Computed values

Y2ZnSn (P21/m), (100) surface, 11.2 Å film
functional: DFT-PBEsol
theoretical band gap: 0.00 eV

Au4MgIn7 (Fd-3m), far pair
functional: PET-MAD-S 1.6 (machine-learned potential)
interaction energy of the pair (negative for attraction): 0.134 eV

1T-PtSe2 (P-3m1)
functional: r²SCAN+rVV10
lattice constant a: 3.730 Å
lattice constant c: 5.329 Å
experimental value: a = 3.724, c = 5.062 Å (trigonal, C6)

MnCoAl12 (Amm2), neutral missing Al atom (next to 10 Al and 1 Co), 28-atom cell, from the pure elements
functional: DFT-PBEsol
defect formation energy: 0.37 eV